Computed values

r2SCAN predicts that ordered In0.5GaAl0.5PN (space group P2) has a mean interatomic distance between phosphorus and its 4 nearest neighbouring atoms of 2.341 Å and a mean interatomic distance between nitrogen and its 4 nearest neighbouring atoms of 2.081 Å.
HSE06 predicts that As1 Ga3 In3 P5 (space group Pm) has a mean interatomic distance between phosphorus and its 4 nearest neighbouring atoms of 2.470 Å and a mean interatomic distance between arsenic and its 4 nearest neighbouring atoms of 2.543 Å.
r2SCAN predicts that Al4 As1 Cu2 P1 Se4 (space group C222) has a mean interatomic distance between phosphorus and its 4 nearest neighbouring atoms of 2.372 Å.
HSE06 predicts that Li6Ac2AsP3 (space group Cm) has a mean interatomic distance between phosphorus and its 4 nearest neighbouring atoms of 2.586 Å and a mean interatomic distance between arsenic and its 4 nearest neighbouring atoms of 2.616 Å.